DFT results

Formula	Space group	Case	Method	Remark	Result
single Cl atom inserted into amorphous TaC	-	mean of per-cell values, not corrected for tunneling	RPBE + harmonic transition-state theory on rescaled r2SCAN geometries and vibrations	not checked against measurements; a site's energy may be too low, if the glass itself settled; a most stable site has a host atom moved to another place, and a lower one may have been missed; an unconverged hop may be higher; mostly host atoms move at a saddle, so the prefactor is poor; leaves out a cell with no converged saddle; for H in metallic glasses such barriers are mostly above the measured ones; a learned potential made the glass; may be off by several orders of magnitude	common logarithm of the diffusion coefficient D (m² s⁻¹) at 25 °C -70.5; common logarithm of the diffusion coefficient D (m² s⁻¹) at 100 °C -57.8; common logarithm of the diffusion coefficient D (m² s⁻¹) at 400 °C -35.3
cubic RuTi	Pm-3m, no. 221	O_i diffusion	r2SCAN + harmonic transition-state theory	not checked against measurements	log₁₀[D(100 °C)/(m² s⁻¹)] -31.5; log₁₀[D(400 °C)/(m² s⁻¹)] -20.3; log₁₀[D(800 °C)/(m² s⁻¹)] -15.1; diffusion Ea (local Arrhenius slope, 400 °C) 1.87 eV; log10 D0 (D0 in m²/s, T = 400 °C) -6.3
Ti2N	P42/mnm	P migration by the interstitial mechanism, at rest P takes a site of N and pushes that atom out, in the fastest direction, along [001]	r2SCAN + harmonic transition-state theory	not checked against measurements; the lowest interstitial has a host atom off its site, which may take a high barrier to reach; in the undisturbed crystal it would dissolve less, bind to vacancies more strongly and perhaps move faster; one saddle of the network is mostly a move of host atoms, with an assumed prefactor; a lower path may have been missed; reaching this path from the most stable site may cost more	log₁₀[D(100 °C)/(m² s⁻¹)] -17.3; log₁₀[D(400 °C)/(m² s⁻¹)] -13.1; log₁₀[D(800 °C)/(m² s⁻¹)] -11.1; diffusion Ea (local Arrhenius slope, 400 °C) 0.70 eV; log10 D0 (D0 in m²/s, T = 400 °C) -7.8
cubic W	Pm-3n, no. 223	Br_i diffusion	PBEsol + harmonic transition-state theory on rescaled r2SCAN geometries and vibrations	not checked against measurements; the small cell strains the saddle, raising its energy; most of the impurity would be trapped at vacancies, so a measured diffusivity would be lower	log₁₀[D(100 °C)/(m² s⁻¹)] -17.0; log₁₀[D(400 °C)/(m² s⁻¹)] -12.2; log₁₀[D(800 °C)/(m² s⁻¹)] -9.9; diffusion Ea (local Arrhenius slope, 400 °C) 0.80 eV; log10 D0 (D0 in m²/s, T = 400 °C) -6.1
cubic AuAl2	Fm-3m, no. 225	B_i diffusion, at the energy minimum B displaces one Au atom and sits on its lattice site	PBEsol + harmonic transition-state theory on rescaled r2SCAN geometries and vibrations	not checked against measurements; the lowest interstitial has a host atom off its site, which may take a high barrier to reach; the barrier differs much at the rougher settings that chose the path; most of the impurity would be trapped at vacancies, so a measured diffusivity would be lower	log₁₀[D(100 °C)/(m² s⁻¹)] -14.5; log₁₀[D(400 °C)/(m² s⁻¹)] -10.9; log₁₀[D(800 °C)/(m² s⁻¹)] -9.3; diffusion Ea (local Arrhenius slope, 400 °C) 0.60 eV; log10 D0 (D0 in m²/s, T = 400 °C) -6.5
hexagonal V2AlC	P63/mmc, no. 194	B_i diffusion, direction of maximum diffusivity, which lies in the (001) plane	r2SCAN + harmonic transition-state theory	not checked against measurements; most of the impurity would be trapped at vacancies, so a measured diffusivity would be lower	log₁₀[D(100 °C)/(m² s⁻¹)] -17.5; log₁₀[D(400 °C)/(m² s⁻¹)] -12.7; log₁₀[D(800 °C)/(m² s⁻¹)] -10.5; diffusion Ea (local Arrhenius slope, 400 °C) 0.79 eV; log10 D0 (D0 in m²/s, T = 400 °C) -6.8
an extra H atom in amorphous Ti42C17N41	-	mean over cells, no tunneling	r2SCAN + harmonic transition-state theory	not checked against measurements; for H in metallic glasses such barriers are mostly above the measured ones; a learned potential made the glass; may be off by several orders of magnitude	common logarithm of the diffusion coefficient D (m² s⁻¹) at 25 °C -33.1; common logarithm of the diffusion coefficient D (m² s⁻¹) at 100 °C -27.7; common logarithm of the diffusion coefficient D (m² s⁻¹) at 400 °C -18.1
single C atom inserted into amorphous TiSi	-	mean of per-cell values, not corrected for tunneling	RPBE + harmonic transition-state theory on rescaled r2SCAN geometries and vibrations	not checked against measurements; a site's energy may be too low, if the glass itself settled; a most stable site has a host atom moved to another place, and a lower one may have been missed; for H in metallic glasses such barriers are mostly above the measured ones; a learned potential made the glass; may be off by several orders of magnitude	common logarithm of the diffusion coefficient D (m² s⁻¹) at 25 °C -42.0; common logarithm of the diffusion coefficient D (m² s⁻¹) at 100 °C -34.9; common logarithm of the diffusion coefficient D (m² s⁻¹) at 400 °C -22.3